Computed values

PBE0-D3(BJ) predicts that the gas-phase reaction AlEt3(SMe2) → AlEt3 + Me2S has an Al-S bond distance to the departing ligand in the reactant complex of 2.510 angstrom, a total Mayer-Wiberg bond order to the leaving ligand of 0.46, a relaxed bond force constant k_relaxed for the bond that dissociates of 54 N/m, a q_Bader(leaving ligand) in the reactant of 0.03 e and a ΔE_elec for dissociation into unrelaxed fragments of 105 kJ mol⁻¹. RPBE on rescaled rev-vdW-DF2 geometries gives Al-terminated RuAl(100) with one Al atom in the surface plane replaced by Br (remark: the same calculation in rev-vdW-DF2 missed its lab check on pure metals; metastable, as the impurity lies over 1 eV lower away from the site) a formation energy of substitutional Br on the Al site relative to HBr(g) − 1/2 H2(g) and Al(s) of 2.30 eV and an energy change on moving the impurity to this site from an equivalent site 5.8 Å below the surface of -2.76 eV. r2SCAN+rVV10//rev-vdW-DF2 predicts that Al(CH2CHCH2)(CH3)2* dissociation into Al(CH3)2* and CH2CHCH2* on the Al/Ir-terminated IrAl(110) surface (remark: the same calculation in rev-vdW-DF2 missed its lab check) has an activation barrier relative to the adsorbed reactant of 0.40 eV and an Ea,app (from the gas-phase reactant) of -2.83 eV. RPBE//r2SCAN+rVV10 gives the etch step (*Si)2(*SiF)Si• + FNO(g) → (*Si)2(*SiF)SiF + NO(g) (the dangling bond taking F from FNO) on Si(100)-(2×1), with one F on each dimer atom (1.18 nm² cell) (remark: r2SCAN+rVV10 missed its lab check on barriers; no saddle was found; other bonds change too; semilocal DFT tends to lower or remove radicals' barriers) an effective barrier (largest energy rise from an earlier to a later state along the pathway, including desorption) of 0.30 eV. rev-vdW-DF2 predicts that the band of the Si-O stretch of O bonded to Hf and Si (mixed with the skeletal bend at Si bonded to three C and O; bend of OH bonded to two Hf; one mode per cell) at the reacting site after the step O-H* + SiMe3Cl → O-SiMe3* + HCl on hydroxylated monoclinic HfO2(-111), with 2.3 terminal OH and 2.3 bridging OH per nm² (1.3 nm² cell) (remark: not checked against measurements; the product may have lower forms) has an IR intensity per cell with the field normal to the surface of 230 km/mol. r2SCAN+rVV10 gives a gain peak (mostly the rock of CH3 bonded to N; the lower in wavenumber of 2 such) in the infrared difference spectrum (after less before, reacting groups only, field normal to the surface, 20 cm-1 line width) of the step N-H* + SiMe2(NMe2)2 → N-SiMe(NMe2)2* + CH4 on β-phase Si3N4 (0001) surface with areal densities of 6.0 NH2/nm² and 6.0 NH/nm² (1.5 nm² cell) (remark: such values missed their lab check in r2SCAN+rVV10; the product may have lower forms) a harmonic frequency ω of 1090 cm^-1. r2SCAN meta-GGA predicts that B at the Mo(110)/Si-terminated 3C-SiC(111) coincidence interface (one solute atom per 0.84 nm², matched at 6:5 surface cells, rotated by 19.5°, SiC strained by 2.3% and 0.2%) (remark: this method missed its lab check; an idealized interface, with no sites tried inside the SiC) has a Rice-Wang change in work of separation per solute atom, solute on the Mo fracture surface (negative if embrittling) of -0.57 eV and a change in work of separation per unit area (solute on the Mo fracture surface) of -0.11 J m-2. HSE06 hybrid DFT predicts that a tantalum interstitial defect (Ta_i) in cubic In4AsP3 (space group P-43m) (an ordered alloy) (remark: a lower state may be missing; a charge may not be stable; this method missed its lab check) has a highest stable charge q of 5 e. r2SCAN+rVV10 predicts that Ge(100)-(2×1) with one H on each dimer atom and adsorbed AsH3 (coverage 0.78 per nm², intact) has a net charge of the adsorbed species by Bader partitioning of -0.01 e and a ΔE_vac on adsorption of 0.00 eV. transition-state theory on HSE06-D3(BJ)//r2SCAN+rVV10 predicts that the reaction Ru(dmbd)(CO)3 → Ru(dmbd)(CO)2* + CO (Ru(dmbd)(CO)3 = tricarbonyl(2,3-dimethylbutadiene)ruthenium) at a full inhibitor layer of butylphosphonic acid (bound by BuPO3H2 + OH* → PC4H10O3* + H2O; 3.4 per nm²) on a-SiO2 (4.1 OH/nm²) (1.45 nm² cell, gas at 10 Pa) (remark: not checked against measurements; from a constrained structure, not a true saddle; one patch of a glass that a learned potential made; the slab has a lower form; with estimated vibrations) has a log10 of the first-order rate constant for reaction of the adsorbed species, in s⁻¹, at 250 °C of -39.9. harmonic transition-state theory on r2SCAN+rVV10//rev-vdW-DF2 predicts that the reaction Ir(hfac)* + O* → Ir* + CF3C(O)2CHC(CF3)O* on Ir(111) (hfac: hexafluoroacetylacetonate) (remark: the same calculation in rev-vdW-DF2 missed its lab check on barriers; the saddle is only one stage's, and another may be higher; DFT didn't follow the whole path) has a log10(kf/s⁻¹) at 200 °C, per site at unit coverages of -10.0, a log10(kf/s⁻¹) at 300 °C, per site at unit coverages of -6.4, a log10(kf/s⁻¹) at 400 °C, per site at unit coverages of -3.8 and a log10 of the site-normalized backward rate constant in s⁻¹ at unit coverages, 300 °C of -1.2. DFT (PBEsol) gives Al on Zn's site in wurtzite ZnO (space group P63mc) (charge +1) an Al–O distance to the 4 nearest O neighbors of 1.80 angstrom and a force constant k of the Al–O stretch (4 nearest O atoms) of 10.9 eV/Å². optB88-vdW//rev-vdW-DF2 predicts that the elementary step Ni(CH2CHCH2)* → Ni* + CH2CHCH2* on the Si-terminated NiSi2(111) slab (remark: this method puts whole depositions too far uphill) has a reaction energy with each species adsorbed separately of 0.24 eV. rev-vdW-DF2 gives Al(CH3CH(CH2)CH3)(CH3CH(CH3)O) adsorbed on Al-terminated γ-TiAl(110) (remark: this method missed its lab check) a reaction energy to form it from solid aluminum and gaseous CH4, H2O and H2 of 1.92 eV. r2SCAN+rVV10 predicts that an unsupported (010) nanosheet comprising 6 cationic layers of antipolar Pbca-ZrO2 (indexed on a 10.1 × 5.3 × 5.1 Å cell, at +1.5% biaxial strain, bare) (remark: not checked against measurements) has an E_surf (mean of both faces, relative to the equally strained crystal) of 1.83 J m-2, a total energy minus that of the strain-free bulk P21/c structure of 541.0 meV per cation, a ΔE_bulk of the parent crystal at the same strain vs. the strain-free m-phase (P21/c) of 39.8 meV per cation and a magnitude of the vacuum-level offset between the two faces of 0.00 eV. LAK on r2SCAN geometries predicts that an O atom (bonded to 2 Ga and 1 Zn; 2.66 Å from the defect) at interstitial H (charge +1; as a hydroxyl; nearest metals Ga at 2.4 Å, Zn at 2.4 Å, Zn at 2.4 Å, Zn at 2.7 Å and Zn at 2.9 Å) in gallium zinc oxide (amorphous, 1 Ga per 2 Zn) (remark: such values missed their lab check; a learned potential made the glass; includes a lasting rearrangement of the glass) has a C_Q (e²qQ/h) of ¹⁷O of 5.58 MHz.